First-principles data

When the Cl_O defect (site 3 of 10) in YScSiO5 [C2] (1 of 20 replaced) is calculated with r²SCAN+D3(BJ), the net spin moment of the cell is 1 μB and the largest spin moment on one atom is 0.275 μB.
When L12 Ni3Pd is calculated with DFT (PBE), the volume is 12.1 Å³ per atom.
We ran DFT (r2SCAN) on the Ag_Zn defect (site 2 of 3) in 6H-ZnS (1 of 18 replaced) and found that its lattice constant a is 3.812 Å, its lattice constant c is 18.78 Å, its mean distance from the doped site to its 4 nearest neighbours is 2.472 Å and its change in volume per atom is 0.859 %.
When the (10-11) face of corundum-type In2O3 [R-3c] (9.2 Å slab) is calculated with DFT (PBEsol) (remark: doubtful: it includes the strain energy of another functional's geometry), the surface energy is 1.53 J/m².
We ran DFT (r2SCAN) on the (100) face of Pb2Be2MgS5 [C2/m] (12.9 Å slab) and found that its electron affinity is 4.47 eV.
We ran DFT (PBE) on the (11-20) surface of Sc3AlN4 [R-3m] (6.3 Å film) and found that its electron affinity is 2.55 eV.
When the (001) surface of SrNiO2 [Cmcm] (7.4 Å film) is calculated with DFT (PBEsol), the surface energy is 1.03 J/m².
When a freestanding sheet of NbSSe [P6_3mc] (layer count 3) is calculated with DFT (PBE), the calculated band gap is 0.00 eV.